formula; space group; case; theory; remark; result; lab value
hcp Au; #194; +1% strain applied along the [11-20] axis; DFT (LDA); without LO-TO splitting; top zone-centre optical mode 152 cm^-1; -
cubic perovskite SrSiO₃; -; -1.5% strain applied along the [110] axis; HSE06+BSE; -; BSE refractive index at 589 nm 1.988; unstrained SrSiO3 (monoclinic): refractive index 1.599 (at 589 nm, smaller of two listed indices)
CrNi4; I4/m; -; r2SCAN+rVV10; -; ΔHf 0.09 eV/atom; -
B3N2P; Imm2; -; SOGGA11; without LO-TO splitting; top zone-centre optical mode 995 cm^-1; -
LaPdZnPb₂; #119; -; PET-OMAD-S (machine-learned potential); without LO-TO splitting; top zone-centre optical mode 148 cm^-1; -
Cu₂In₄SbPSe₄; #21; same cell size and shape as Cu₂In₄SbPTe₄; DFT-r2SCAN; -; lowest zone-center optical phonon frequency (negative if imaginary) 32.26 cm^-1; -
Ba₂Co₃IrCu₂; #6; -; DFT-PBEsol; -; "mixing enthalpy with respect to R3m BaIr₂Cu and R3m BaCo₂Cu -23.99 meV/atom; polycrystalline Poisson's ratio ν (Hill average) 0.316; longitudinal sound speed in the polycrystalline material 3.912 km s⁻¹; polycrystalline shear wave velocity 2.030 km s⁻¹; θD^el 249.4 K"; -
Ag2GeS3; Cc; -; DFT-HSE06; -; ΔHf -0.31 eV/atom; Ag2GeS3 (Cmc21): formation enthalpy -198 kJ/mol (298 K, EMF)
MgZnC₂N₄; #166; 1/1 SL; DFT-PBEsol; -; "⟨ε∞⟩ 4.022; Tr(κL)/3 at room temperature 6.319 W/m-K; phonon thermal conductivity κph in the plane normal to c at room temperature 6.491 W/m-K; κph ∥ c at room temperature 5.976 W/m-K; directionally averaged lattice thermal conductivity at room temperature without isotope scattering 6.372 W/m-K; directionally averaged long-wavelength refractive index 2.006"; -
RuPd5; P-62m; -; DFT-PBEsol; -; "Hill-averaged shear modulus GH 62.97 GPa; aggregate Young's modulus Y (VRH) 172.8 GPa; elastic stiffness c11 332.7 GPa; elastic stiffness c12 180.1 GPa; elastic stiffness c13 163.0 GPa; elastic stiffness c33 352.3 GPa"; -
GaZn₂SbSO₅; #1; -; DFT (LDA); -; electron effective mass 0.16 mₑ; -
ZrSe₂I₂; #12; -; r2SCAN+D3(BJ)-ATM; -; hole effective mass mh* harmonically averaged over directions 1.641 mₑ; -
Sc₂ZrMg; #25; -; OFR2; -; ΔHf 0.05 eV/atom; -
In₃Ga; #221; -; DFT-PBEsol; -; "isotropically averaged Drude plasma energy 10.26 eV; ρ × λ (directional average) 7.220 10⁻¹⁶ Ω m²"; -
rutile TaO2; P42/mnm; -; DFT-HSE06; "doubtful; without LO-TO splitting"; top zone-centre optical mode 793 cm^-1; -
Ni₂Al₃; #194; -; DFT-PBEsol; without LO-TO splitting; top zone-centre optical mode 322 cm^-1; -